Simulation summary

Calculations on tetragonal Ca2 Cd2 O12 Si3 Zr1 [I4₁/acd] with r2SCAN yield a formation enthalpy of -2.84 eV atom⁻¹.